Computed values

compound; system; theory; remark; result
the gas-phase reaction GeCl4 + H2S → GeCl3(SH) + HCl; -; PBE0-D3(BJ); "not checked against measurements; the barrier from the reactants' complex may be much higher"; "one-step barrier height in enthalpy at 298 K with respect to the free reactants 108.7 kJ mol⁻¹; activation entropy ΔS‡ at 298 K and 1 bar, elementary step, referenced to the isolated reactants -136 J/(mol K)"
gas-phase reaction HN(CH3)2 + SiF(OSiH3)3 → HF + Si(OSiH3)3(N(CH3)2); "second reactant: a molecular model of a fluoride; surface modeled: silica"; ωB97M-V//ωB97X-D3(BJ); "not checked against measurements; the saddle lies below the separated products"; Δ‡H at 298 K (singlet PES, referenced to separated reactants) 51.1 kJ mol⁻¹
gas-phase oxidative addition Rh(hfac)(CO)2 + SiH4 → RhH(SiH3)(hfac)(CO)2; hfac: hexafluoroacetylacetonate; r2SCAN-D4//ωB97X-D3(BJ); the same calculation in ωB97M-V missed its lab check on activation energies; Δ‡H at 298 K (singlet PES, referenced to separated reactants) 40.0 kJ mol⁻¹
gas-phase reaction Hdmap → CH3CHCHN(CH3)CH3 + H2O; Hdmap: 1-dimethylamino-2-propanol; PBE0-D3(BJ); the same calculation in ωB97M-V missed its lab check on main-group barriers; "enthalpy of activation at 298 K for a single step 272.9 kJ mol⁻¹; one-step entropy of activation (298 K, 1 bar) 10 J/(mol K)"
gas-phase reaction TiCl4 + H2S → TiCl3(SH) + HCl; -; CCSD(T)//PBE0-D3(BJ); "not checked against measurements; the barrier from the reactants' complex may be much higher"; one-step barrier height in enthalpy at 298 K with respect to the free reactants 91.2 kJ mol⁻¹
the gas-phase reaction TaF5 + H2O → TaF4(OH) + HF; -; r2SCAN-D4//PBE0-D3(BJ); "not checked against measurements; the saddle lies below the separated products; the barrier from the reactants' complex may be much higher"; one-step barrier height in enthalpy at 298 K with respect to the free reactants -5.0 kJ mol⁻¹
gas-phase reaction HfI4 + H2S → HfI3(SH) + HI; -; ωB97M-V//PBE0-D3(BJ); "not checked against measurements; the barrier from the reactants' complex may be much higher"; "one-step barrier height in enthalpy at 298 K with respect to the free reactants 69.0 kJ mol⁻¹; Gibbs free energy of activation at 298 K and 1 bar (one step, relative to separated reactants) 108 kJ mol⁻¹; Gibbs free energy of activation at 500 K and 1 bar (one step, relative to separated reactants) 136 kJ mol⁻¹; Gibbs free energy of activation at 700 K and 1 bar (one step, relative to separated reactants) 162 kJ mol⁻¹"
bimolecular gas-phase exchange MoOCl4 + SiH2I2 → MoOCl3I + SiH2ClI; -; r2SCAN-D4//ωB97X-D3(BJ); not checked against measurements; Δ‡H at 298 K (singlet PES, referenced to separated reactants) 75.5 kJ mol⁻¹
homogeneous gas-phase silylation step MoOCl4 + Si2Cl6 → MoO(SiCl3)Cl3 + SiCl4; -; PW6B95-D3(BJ)//ωB97X-D3(BJ); not checked against measurements; Δ‡H at 298 K (singlet PES, referenced to separated reactants) 162.8 kJ mol⁻¹
the gas-phase abstraction ScBr3 + SiH3 → ScBr2 + SiH3Br; -; r2SCAN-D4//ωB97X-D3(BJ); "the same calculation in ωB97M-V missed its lab check on activation energies; the saddle lies below the separated products"; Δ‡H at 298 K (doublet PES, referenced to separated reactants) -32.8 kJ mol⁻¹
gas-phase reaction Sr(OiPr)2 → SrH(OiPr) + Me2CO; -; PBE0-D3(BJ)//ωB97M-V; "not checked against measurements; the saddle lies below the separated products"; ΔH‡ (298 K), one step 124.9 kJ mol⁻¹
homogeneous gas-phase protolytic reaction between MoO2I2 and HCl producing MoO2ClI and HI; -; PW6B95-D3(BJ)//ωB97X-D3(BJ); the same calculation in ωB97M-V missed its lab check on activation energies; Δ‡H at 298 K (singlet PES, referenced to separated reactants) 56.3 kJ mol⁻¹
homogeneous gas-phase silylation step MoOCl3 + SiH4 → MoO(SiH3)Cl2 + HCl; -; PBE0-D3(BJ)//ωB97X-D3(BJ); not checked against measurements; Δ‡H at 298 K (doublet PES, referenced to separated reactants) 87.1 kJ mol⁻¹
the gas-phase abstraction ZrF4 + H → ZrF3 + HF; -; r2SCAN-D4//ωB97X-D3(BJ); "the same calculation in ωB97M-V missed its lab check on activation energies; the saddle lies below the separated products"; Δ‡H at 298 K (doublet PES, referenced to separated reactants) 71.4 kJ mol⁻¹
gas-phase reaction Rh(thd)(C2H4)2 + H2 → RhH(C2H4)2 + Hthd; thd: 2,2,6,6-tetramethyl-3,5-heptanedionato; PBE0-D3(BJ); "not checked against measurements; the saddle lies below the separated products; oxidative addition wasn't searched"; "one-step barrier height in enthalpy at 298 K with respect to the free reactants 109.3 kJ mol⁻¹; activation entropy ΔS‡ at 298 K and 1 bar, elementary step, referenced to the isolated reactants -92 J/(mol K)"
gas-phase reaction InH2Et → InH3 + C2H4; -; ωB97M-V//PBE0-D3(BJ); not checked against measurements; "ΔH‡ (298 K), one step 145.9 kJ mol⁻¹; Δ‡G (one step, 298 K, 1 bar) 152 kJ mol⁻¹; Δ‡G (one step, 500 K, 1 bar) 155 kJ mol⁻¹; Δ‡G (one step, 700 K, 1 bar) 157 kJ mol⁻¹"
gas-phase protolysis Mo(CH2CHCH2)Cp(CO)2 + HCl → Mo(CH2CHCH2)Cl(CO)2 + CpH; -; PW6B95-D3(BJ)//ωB97X-D3(BJ); "the same calculation in ωB97M-V missed its lab check on activation energies; the saddle lies below the separated products"; Δ‡H at 298 K (singlet PES, referenced to separated reactants) 116.7 kJ mol⁻¹
gas-phase ligand exchange MoH2Cp2 + Al(C2H5)3 → MoH(C2H5)Cp2 + AlH(C2H5)2; -; ωB97M-V//ωB97X-D3(BJ); not checked against measurements; Δ‡H at 298 K (singlet PES, referenced to separated reactants) 138.5 kJ mol⁻¹
gas-phase reaction ZrCp(OtBu)3 → ZrCp(OH)(OtBu)2 + Me2C=CH2; -; PBE0-D3(BJ); not checked against measurements; "ΔH‡ (298 K), one step 243.1 kJ mol⁻¹; activation entropy ΔS‡ at T = 298 K and p = 1 bar for a single step -9 J/(mol K)"
gas-phase abstraction Ru(cymene)(chd) + H → Ru(cyclo[C(CH(CH3)2)CHCHC(CH2)CHCH])(chd) + H2; chd: 1,3-cyclohexadiene, cymene: p-cymene; PBE0-D3(BJ)//ωB97X-D3(BJ); the same calculation in ωB97M-V missed its lab check on activation energies; Δ‡H at 298 K (doublet PES, referenced to separated reactants) 9.8 kJ mol⁻¹
the gas-phase protolysis MoO2Br2 + HN(CH3)2 → MoO2(N(CH3)2)Br + HBr; -; PW6B95-D3(BJ)//ωB97X-D3(BJ); the same calculation in ωB97M-V missed its lab check on activation energies; Δ‡H at 298 K (singlet PES, referenced to separated reactants) 42.2 kJ mol⁻¹
gas-phase reaction SiH3(OMe) → SiH4 + HCHO; -; r2SCAN-D4//PBE0-D3(BJ); not checked against measurements; ΔH‡ (298 K), one step 293.0 kJ mol⁻¹
the gas-phase reaction GeMe4 + H2S → GeMe3(SH) + CH4; -; r2SCAN-D4//PBE0-D3(BJ); "not checked against measurements; the barrier from the reactants' complex may be much higher"; one-step barrier height in enthalpy at 298 K with respect to the free reactants 184.7 kJ mol⁻¹
homogeneous gas-phase silylation step BCl3 + Si2Cl6 → BCl2SiCl3 + SiCl4; -; CCSD(T)//ωB97X-D3(BJ); not checked against measurements; Δ‡H at 298 K (singlet PES, referenced to separated reactants) 254.8 kJ mol⁻¹
gas-phase reaction Ru(C2H5)Cp(CO)2 + SiH(NH2)3 → RuHCp(CO)2 + Si(NH2)3(CH2CH3); "second reactant: a molecular model of a hydride on nitride; surface modeled: silicon nitride"; PBE0-D3(BJ)//ωB97X-D3(BJ); "not checked against measurements; part of the path wasn't followed, so the barrier may be higher"; Δ‡H at 298 K (singlet PES, referenced to separated reactants) 162.0 kJ mol⁻¹
the gas-phase silylation Al(CH3)3 + SiH4 → Al(SiH3)(CH3)2 + CH4; -; ωB97M-V//ωB97X-D3(BJ); not checked against measurements; Δ‡H at 298 K (singlet PES, referenced to separated reactants) 135.3 kJ mol⁻¹
the gas-phase silylation SiH(CH3)3 + Si2H6 → CH3SiH(CH3)SiH3 + SiH3CH3; -; PW6B95-D3(BJ)//ωB97X-D3(BJ); not checked against measurements; Δ‡H at 298 K (singlet PES, referenced to separated reactants) 324.5 kJ mol⁻¹
gas-phase oxidative addition of SiH2Cl2 to CuCl to form Cu(SiH2Cl)Cl2; -; CCSD(T)//ωB97X-D3(BJ); "the same calculation in ωB97M-V missed its lab check on activation energies; its basis overbinds saddles with such heavy atoms, so the barrier is probably too low"; enthalpy of activation at 298 K (triplet pathway, from separated reactants) 248.7 kJ mol⁻¹
gas-phase reaction WOBr4 + NH3 → WOBr3(NH2) + HBr; -; CCSD(T)//ωB97M-V; "not checked against measurements; the barrier from the reactants' complex may be much higher"; one-step barrier height in enthalpy at 298 K with respect to the free reactants 59.6 kJ mol⁻¹
gas-phase reaction AsH2(tBu) → AsH + isobutane; -; ωB97M-V//PBE0-D3(BJ); "not checked against measurements; the products need a change of spin"; "ΔH‡ (298 K), one step 200.7 kJ mol⁻¹; Δ‡G (one step, 298 K, 1 bar) 199 kJ mol⁻¹; Δ‡G (one step, 500 K, 1 bar) 199 kJ mol⁻¹; Δ‡G (one step, 700 K, 1 bar) 199 kJ mol⁻¹"
gas-phase reaction Rh(C5Me5)(cod) + H2 → RhH(cod) + C5Me5H; cod: 1,5-cyclooctadiene; PBE0-D3(BJ); "not checked against measurements; the saddle lies below the separated products; oxidative addition wasn't searched"; "one-step barrier height in enthalpy at 298 K with respect to the free reactants 162.2 kJ mol⁻¹; activation entropy ΔS‡ at 298 K and 1 bar, elementary step, referenced to the isolated reactants -119 J/(mol K)"
the gas-phase protolysis MoCp(CO)2(NO) + N2H4 → Mo(NH2NH)(CO)2(NO) + CpH; -; ωB97M-V//ωB97X-D3(BJ); "this method missed its lab check on activation energies; the saddle lies below the separated products"; Δ‡H at 298 K (singlet PES, referenced to separated reactants) 123.2 kJ mol⁻¹